Computed values

GGA-PBEsol gives the Fe-Ga compound Fe$_{3}$Ga$_{2}$ (space group R$\bar{3}$m, #166) a ρ (I ∥ a) at 300 K of 37 μΩ cm and an electrical resistivity along the c axis at 300 K of 24 μΩ cm.
r²SCAN predicts that the Y-Ni-Cu compound Y$_{2}$NiCu (space group Amm2, #38) has a ρ (I ∥ a) at 300 K of 18 μΩ cm, a resistivity ρ$_{b}$ at T = 300 K of 22 μΩ cm and an electrical resistivity along the c axis at 300 K of 42 μΩ cm.
r²SCAN gives the La-Rh-Ga compound La$_{2}$Rh$_{2}$Ga (space group Cmce, #64) a ρ (I ∥ a) at 300 K of 140 μΩ cm, a resistivity ρ$_{b}$ at T = 300 K of 220 μΩ cm and an electrical resistivity along the c axis at 300 K of 140 μΩ cm.
r²SCAN predicts that Sc2VCo3 (space group R-3m) has a ρ (I ∥ a) at 300 K of 20 μΩ cm and an electrical resistivity along the c axis at 300 K of 14 μΩ cm.
PBEsol with spin–orbit coupling gives palladium tin silicide (Pd$_{5}$SnSi) (space group P4/mmm, #123) a ρ (I ∥ a) at 300 K of 14 μΩ cm and an electrical resistivity along the c axis at 300 K of 10 μΩ cm.
r²SCAN predicts that the Ca-Pd compound CaPd$_{5}$ (space group P6/mmm, #191) has a ρ (I ∥ a) at 300 K of 23 μΩ cm and an electrical resistivity along the c axis at 300 K of 17 μΩ cm.
r²SCAN predicts that TaMoN (space group P4/nmm) (remark: Its bands change steeply within kT of the Fermi level, as in a semimetal, so the values depend strongly on where the functional puts the bands' edges) has a ρ (I ∥ a) at 300 K of 8.8 μΩ cm and an electrical resistivity along the c axis at 300 K of 65 μΩ cm.
r²SCAN predicts that ScGe2 (space group I41/amd) has a ρ (I ∥ a) at 300 K of 18 μΩ cm and an electrical resistivity along the c axis at 300 K of 68 μΩ cm.
r²SCAN gives CaNi2As2 (space group I4/mmm) a ρ (I ∥ a) at 300 K of 33 μΩ cm and an electrical resistivity along the c axis at 300 K of 17 μΩ cm.
r²SCAN predicts that lanthanum nickel germanide (LaNiGe$_{2}$) (space group Cmcm, #63) has a ρ (I ∥ a) at 300 K of 22 μΩ cm, a resistivity ρ$_{b}$ at T = 300 K of 43 μΩ cm and an electrical resistivity along the c axis at 300 K of 20 μΩ cm.
r²SCAN predicts that the Zr-Rh-Pd-Zn compound Zr$_{3}$Rh$_{2}$PdZn$_{3}$ (space group P$\bar{6}$2m, #189) has a ρ (I ∥ a) at 300 K of 93 μΩ cm and an electrical resistivity along the c axis at 300 K of 44 μΩ cm.
r²SCAN predicts that ScRuSi (space group P-62m) has a ρ (I ∥ a) at 300 K of 410 μΩ cm and an electrical resistivity along the c axis at 300 K of 34 μΩ cm.
PBEsol with spin–orbit coupling gives the Mg-Pt-Au compound Mg$_{3}$PtAu$_{2}$ (space group P4/mmm, #123) a ρ (I ∥ a) at 300 K of 8.1 μΩ cm and an electrical resistivity along the c axis at 300 K of 9.8 μΩ cm.
r²SCAN gives lutetium silver silicide (LuAgSi) (space group P$\bar{6}$2m, #189) a ρ (I ∥ a) at 300 K of 100 μΩ cm and an electrical resistivity along the c axis at 300 K of 37 μΩ cm.
r²SCAN gives the Sr-Pd compound SrPd (space group Cmcm, #63) a ρ (I ∥ a) at 300 K of 33 μΩ cm, a resistivity ρ$_{b}$ at T = 300 K of 31 μΩ cm and an electrical resistivity along the c axis at 300 K of 21 μΩ cm.
r²SCAN gives CaIrSn2 (space group Cmcm) a ρ (I ∥ a) at 300 K of 16 μΩ cm, a resistivity ρ$_{b}$ at T = 300 K of 35 μΩ cm and an electrical resistivity along the c axis at 300 K of 21 μΩ cm.
r²SCAN predicts that Hf6CoBi2 (space group P-62m) has a ρ (I ∥ a) at 300 K of 190 μΩ cm and an electrical resistivity along the c axis at 300 K of 37 μΩ cm.
In the lab, Zr4Al3 (P6/mmm) shows a resistivity of 105.6 μΩ cm (293 K). r²SCAN gives Zr4Al3 (space group P6/mmm) a ρ (I ∥ a) at 300 K of 30 μΩ cm and an electrical resistivity along the c axis at 300 K of 15 μΩ cm.
r²SCAN predicts that the Sc-Ir-In compound ScIr$_{2}$In (space group P4/mmm, #123) has a ρ (I ∥ a) at 300 K of 12 μΩ cm and an electrical resistivity along the c axis at 300 K of 8.1 μΩ cm.
r²SCAN predicts that the Y-Mg-In compound Y$_{4}$Mg$_{3}$In (space group R$\bar{3}$m, #166) has a ρ (I ∥ a) at 300 K of 48 μΩ cm and an electrical resistivity along the c axis at 300 K of 48 μΩ cm.
In the lab, YC2 (I4/mmm) shows a resistivity of 30 μΩ cm and a resistivity of 89 μΩ cm (tetragonal). r²SCAN gives tetragonal YC2 (space group I4/mmm) a ρ (I ∥ a) at 300 K of 18 μΩ cm and an electrical resistivity along the c axis at 300 K of 10 μΩ cm.
r²SCAN predicts that Sc$_{5}$Sb$_{4}$Te (space group I4/m, #87) has a ρ (I ∥ a) at 300 K of 20 μΩ cm and an electrical resistivity along the c axis at 300 K of 20 μΩ cm.
PBEsol with spin–orbit coupling predicts that palladium telluride (Pd$_{3}$Te$_{2}$) (space group Cmcm, #63) has a ρ (I ∥ a) at 300 K of 36 μΩ cm, a resistivity ρ$_{b}$ at T = 300 K of 80 μΩ cm and an electrical resistivity along the c axis at 300 K of 31 μΩ cm.
r²SCAN gives the Sc-Mg-Zn compound Sc$_{5}$MgZn$_{6}$ (space group Immm, #71) a ρ (I ∥ a) at 300 K of 30 μΩ cm, a resistivity ρ$_{b}$ at T = 300 K of 45 μΩ cm and an electrical resistivity along the c axis at 300 K of 29 μΩ cm.
r²SCAN gives lanthanum ruthenium arsenide (LaRu$_{2}$As$_{2}$) (space group I4/mmm, #139) a ρ (I ∥ a) at 300 K of 170 μΩ cm and an electrical resistivity along the c axis at 300 K of 44 μΩ cm.
GGA-PBEsol gives manganese aluminum germanide (Mn$_{6}$AlGe) (space group P4/mmm, #123) a ρ (I ∥ a) at 300 K of 73 μΩ cm, a resistivity ρ$_{b}$ at T = 300 K of 55 μΩ cm and an electrical resistivity along the c axis at 300 K of 150 μΩ cm.
r²SCAN gives the Pd-Ga compound Pd$_{2}$Ga$_{3}$ (space group P$\bar{3}$m1, #164) a ρ (I ∥ a) at 300 K of 16 μΩ cm and an electrical resistivity along the c axis at 300 K of 26 μΩ cm.
GGA-PBEsol gives the Eu-Ag compound EuAg$_{5}$ (space group P6/mmm, #191) a ρ (I ∥ a) at 300 K of 14 μΩ cm and an electrical resistivity along the c axis at 300 K of 6.1 μΩ cm.
r²SCAN gives MgAg4Zn4 (space group I4/mmm) a ρ (I ∥ a) at 300 K of 6.4 μΩ cm and an electrical resistivity along the c axis at 300 K of 5.3 μΩ cm.
r²SCAN predicts that Nb4CuSi (space group P4/mcc) has a ρ (I ∥ a) at 300 K of 100 μΩ cm and an electrical resistivity along the c axis at 300 K of 46 μΩ cm.
r²SCAN predicts that hafnium zirconium carbide (HfZr$_{4}$C$_{5}$) (space group I4/mmm, #139) has a ρ (I ∥ a) at 300 K of 19 μΩ cm and an electrical resistivity along the c axis at 300 K of 18 μΩ cm.
r²SCAN gives the V-Ni-Zn compound VNi$_{2}$Zn (space group P4/mmm, #123) a ρ (I ∥ a) at 300 K of 15 μΩ cm and an electrical resistivity along the c axis at 300 K of 9.9 μΩ cm.